With r2SCAN+rVV10, we obtain for wurtzite ZnO doped with 66.7% Mg on the cation sites ((0001)-oriented film at -3% biaxial strain, single Mg32Zn16O48 special quasirandom structure) a density (ρ) of 3.938 g/cm^3, an effective polar phonon frequency perpendicular to c of 505 1/cm and an effective IR-active phonon frequency for E ∥ c of 479 1/cm.
Calculations on phosphorus-doped SiGe (F-43m) with a dopant concentration of 3.7×10²⁰ atoms/cm³ (1.56% of the germanium replaced) (atomically ordered alloy, neutral dopants on a regular lattice, r2SCAN cell of the dopant-free crystal, SOC off) with LAK on r2SCAN geometries (remark: not checked against measurements) yield an EF relative to the CB edge (undoped host, rigid bands, equal number of added electrons) of 0.145 eV and a rigid-band DOS at EF of the host at the same n-type carrier concentration of 3.9e+21 per eV per cm³.
With r2SCAN+rVV10 + SOC, we obtain for As_S point defect in suspended monolayer 1T-HfS2 (remark: such values missed their lab check) a (0/−) charge transition level above the VBM of 0.54 eV, a (0/−) charge transition level below the CBM of 1.02 eV and a (0/-1) charge transition level relative to the vacuum level of -6.10 eV.
Calculations on the reaction [C2H3O2]* + Ru(tmm)(CO)3 → [C2H3O2]Ru(tmm)(CO)2* + CO (Ru(tmm)(CO)3 = tricarbonyl(trimethylenemethane)ruthenium) at a full inhibitor layer of acetic acid (bound by AcOH + OH* → C2H3O2* + H2O; 5.4 per nm²) on amorphous Al2O3 with 7.2 OH per 100 Å² of surface (in-plane cell area 1.11 nm², pressure of the gas 10 Pa) with transition-state theory on r2SCAN+rVV10 (remark: not checked against measurements; an unconfirmed saddle; one patch of a glass that a learned potential made; the reference layer relaxed to a lower form; the slab has a lower form; with estimated vibrations) yield a kB T² d ln k/dT for the reaction from the adsorbed state at 250 °C of 1.69 eV, a log10 A (s⁻¹), reaction from the adsorbed state, 250 °C of 12.0, a log10 of the rate constant from the adsorbed state in s⁻¹ at 250 °C of -4.3, a log10 of the reverse rate constant in s⁻¹ at 250 °C of 6.2 and a lg of the reactive collision probability at the surface at 250 °C of -17.6.
With BEEF-vdW on rescaled rev-vdW-DF2 geometries, we obtain for substitutional Ta at the Co site 2.1 Å below the Al/Co-terminated CoAl(110) surface (remark: the same calculation in rev-vdW-DF2 missed its lab check on pure metals; reference state: run without spin, though it may be magnetic) an impurity segregation energy, E(this site) − E(same site type 4.1 Å deep) of -1.36 eV.
With ωB97M-V//ωB97X-D3(BJ), we obtain for BCl2(NH3)⁻(g, loosely bound complex) → BCl(NH3)(g) + Cl⁻(g) (remark: not checked against measurements) an energy change on dissociation at 0 K of 1.25 eV.
Calculations on the gas-phase ion-pair formation e⁻ + nBuNH2 → CH3CH2CH2CHNH2⁺ + H⁻ + e⁻ (parent molecule: butylamine) with CCSD(T)//ωB97X-D3(BJ) (remark: not checked against measurements) yield a minimum energy thermochemically required for the reaction at 0 K of 8.68 eV.
Calculations on S_O in monoclinic zirconium dioxide (O site in a shell of 3 Zr, mean radius 2.09 Å, charge states +2 and +1 with net moments of 0 μB and 1 μB respectively) with HISS (remark: it has rearranged away from the named sites; one charge is never the lowest (negative U)) yield a configuration coordinate displacement ΔQ for the +2/+1 transition of 3.71 amu^½ Å and a largest atomic displacement between the +2 and +1 charge states of 0.40 Å.
With PBEsol, we obtain for the solute Cu on the (0001) surface of Ru (space group P63/mmc) (unreconstructed, with the A step (close-packed, with a square microfacet), on the vicinal (01-19) surface with terraces 10.5 Å wide on average, between A and B steps in turn, one Cu per 8.1 Å of step, with Cu in place of a step-edge Ru atom) a height relative to the unrelaxed step edge of -0.07 Å, a lateral distance from the unrelaxed step edge (positive towards the lower terrace) of -0.12 Å and a nearest Cu–Ru separation of 2.55 Å.
With optB88-vdW//rev-vdW-DF2, we obtain for CrB-type vanadium monoboride (space group Cmcm, orthorhombic) (remark: not checked against measurements) a ΔGf(200 °C), harmonic approximation of -0.783 eV per atom, a ΔGf(300 °C), harmonic approximation of -0.776 eV per atom and a ΔGf(400 °C), harmonic approximation of -0.769 eV per atom.
With HISS, we obtain for a regular silicon-silicon bond close to the Si(001)/nitrided SiO2 interface (1.2 Å into the Si from interface 1, total charge +1, reaction: Si-H-Si → Si-Si + H on a nearby anion) (remark: one path at one site in one model; not checked against measurements) a forward barrier height of 2.29 eV, an energy of the transition state relative to the final state of 1.88 eV and a reaction energy ΔEr (EFS − EIS) of 0.41 eV.
Calculations on the reaction Ir(MeCp)(cod)* → Ir(cod)* + (MeCp)* on Ir(111) (cod: 1,5-cyclooctadiene) with RPBE//rev-vdW-DF2 (remark: the saddle is mainly another motion than the bond's breaking) yield a transition-state energy relative to the gas-phase reactant of 1.68 eV.